Calculated properties

Task: estimate the PBE result for the (010) face of ordered Na₀.₅Li₀.₅AlO₂ in C2/m, monoclinic (5.7 Å slab) (remark: doubtful: it includes the strain energy of another functional's geometry).
Answer: surface energy γ 1.35 J/m²

Q: What does optB88-vdW give for the (001) face of fcc Al (10.0 Å slab)?
A: The surface energy γ is 0.90 J/m².
In the lab, Al (Fm-3m) shows a mean surface energy of 0.98 J/m² (solid-vapor surface).

Task: estimate the PET-MAD-S 1.6 (machine-learned potential) result for the (100) face of Ga₃NAs₂ in Imm2, orthorhombic (7.6 Å slab).
Answer: surface energy γ 0.57 J/m²

Q: What does rigid-ion Morse (force field) give for the (100) face of monoclinic ZrO₂ (5.1 Å slab)?
A: The surface energy γ is 2.60 J/m².
In experiments on ZrO2 (monoclinic, P21/c), the mean surface energy is 3.4 J/m² (surface enthalpy, anhydrous surface, averaged over facets, calorimetry on nanoparticles).

Q: What does vdW-DF-C09 give for the (11-20) surface of LiCdO2 in R-3m (4.8 Å film) (remark: doubtful: it includes the strain energy of another functional's geometry)?
A: The surface energy γ is 1.34 J/m².

Task: estimate the PBEsol result for the (110) face of Li₄CaN₂ in I4₁/amd, tetragonal (6.6 Å slab).
Answer: surface energy γ 1.65 J/m²

Q: What does LDA give for the (11-20) surface of LiGaTe2 in R3m (19.8 Å film) (remark: doubtful: it includes the strain energy of another functional's geometry)?
A: The surface energy γ is 0.25 J/m².

Task: estimate the rSCAN result for the (110) face of MgLiBi in F4̄3m, cubic (9.3 Å slab) (remark: doubtful: it includes the strain energy of another functional's geometry).
Answer: surface energy γ -0.16 J/m²